{"formula": "AlInN2", "sg": "P2/m", "case": "P2/m order with 67% unlike pairs", "xc": "PBEsol", "total energy minus that of the Pm configuration in which 44% of pairs are unlike [meV per atom]": 112.8}
{"formula": "In2PAs", "sg": "Pm", "case": "Pm order with 56% unlike pairs", "xc": "HSEsol", "remark": "doubtful: it includes the strain energy of another functional's geometry", "total energy minus that of the Pm configuration in which 44% of pairs are unlike [meV per atom]": -1.805}